{"compound": "A-type Lu₂O₃", "method": "HSE06 hybrid DFT", "mean electron effective mass [electron masses]": 0.40}
{"compound": "HfZrTiRuN4", "space_group": "P2/m", "system": "1 + 1 superlattice", "method": "DFT-LDA", "density of states within about 0.4 eV of the Fermi level [states/eV per atom]": 0.619}
{"compound": "Ga₄TeSeS₂", "space_group": "#156", "system": "superlattice period 2 + 2", "method": "HSE06+D3", "volume [Å³ per atom]": 25.0}
{"compound": "TiTaMo₄", "space_group": "#216", "method": "r2SCAN+rVV10", "density of states within about 0.4 eV of the Fermi level [states/eV per atom]": 0.706}
{"compound": "CuAuAgIn", "space_group": "#25", "system": "superlattice period 1 + 1", "method": "PET-OMAD-S (machine-learned potential)", "formation energy [eV per atom]": -0.04}
{"compound": "ordered Cd₀.₅Hg₀.₅Te", "space_group": "#156", "system": "superlattice period 1 + 1", "method": "HSE06 hybrid DFT", "theoretical band gap [eV]": 0.57}
{"compound": "Hf₄In", "space_group": "#71", "method": "DFT (PBEsol)", "formation energy [eV per atom]": -0.09}
{"compound": "Mg₂Cd₄AlGa", "space_group": "#38", "system": "superlattice period 1 + 1", "method": "AM05", "remark": "doubtful: the cells may differ in a second way, such as a distortion that only some of them made, so their differences needn't come from the stated change", "density of states within about 0.4 eV of the Fermi level [states/eV per atom]": 0.310}